According to DFT-HSE06, Ca on Mo's site in 3R-MoS2 [R3m] has a Ca–S nearest-neighbour bond length for charge 0 of 2.61 Å, an off-center displacement of Ca (charge state 0) of 0.02 Å, a Ca–S nearest-neighbour bond length for charge -1 of 2.61 Å and an off-center displacement of Ca (charge state -1) of 0.03 Å.